{"compound": "LaSnSe", "space_group": "No. 139", "system": "Se_Sn (q = 0), 30-site supercell, all Δμ = 0 relative to the elemental phases", "method": "r2SCAN+SOC", "remark": "doubtful: it includes the strain energy of another functional's geometry", "E_form [eV]": -1.39}
{"compound": "Ga3Al2B3P8", "space_group": "P222", "system": "Ge substituting for Ga (site 2 of 2), 1 in 6", "method": "DFT-r2SCAN", "remark": "doubtful", "total spin magnetic moment of the cell [μB]": 0.184, "largest local magnetic moment (spin contribution) [μB]": 0.022}
{"compound": "Al8C3N4", "space_group": "No. 166", "system": "Br_N (site 2 of 2), 8.33% Br-doped", "method": "DFT-PBEsol", "remark": "doubtful: this method may have relaxed the cell to another structure than the given one", "mean density of states in a window of roughly ±0.4 eV centred on E_F [states/eV per atom]": 0.136}
{"compound": "NiPbF6", "space_group": "R-3", "system": "(10-10) surface, 4.5 Å film", "method": "DFT-HSE06", "total magnetic moment per atom [Bohr magnetons per atom]": 0.25}
{"compound": "Ta2Nb4C3", "space_group": "No. 8", "system": "V_Nb (q = 0) (site 3 of 4), periodic cell with 27 atoms", "method": "rev-vdW-DF2", "mean density of states in a window of roughly ±0.4 eV centred on E_F [states/eV per atom]": 0.501}
{"compound": "Ba4Bi2S", "space_group": "No. 12", "method": "r2SCAN+SOC", "conduction-band effective mass [mₑ]": 0.33}
{"compound": "Y2Si2O7", "space_group": "P21/m", "system": "Ga substituting for Si (site 1 of 2), 1 in 8", "method": "r2SCAN+rVV10", "total spin magnetic moment of the cell [μB]": 1, "largest local magnetic moment (spin contribution) [μB]": 0.144}
{"compound": "AgAl7", "space_group": "P4/mmm", "method": "DFT-HSE06", "remark": "doubtful", "mean density of states in a window of roughly ±0.4 eV centred on E_F [states/eV per atom]": 0.309}